Computed values

r2SCAN with semicore states run on a-InGaZnO (In:Ga:Zn = 5:1:3), O atom (bonded to 4 In at 2.18 to 2.30 Å), pristine, quenched model 5 (remark: such values missed their lab check; a learned potential made the glass) finished: electric quadrupole coupling constant C_Q of the O-17 nucleus = 1.39 MHz
rev-vdW-DF2 run on Nb3 cluster adsorbed on clean alpha-Al2O3(0001), best structure from the search, no reaction with the substrate (remark: the same calculation in r2SCAN+rVV10 missed its lab check; a much lower form may have been missed; the program warned about an electronic state; the heaped form may be barely stable, or a saddle) finished: cohesive energy per atom of the adsorbed cluster, including its bonding to the surface, vs. free atoms (positive = bound) = 5.02 eV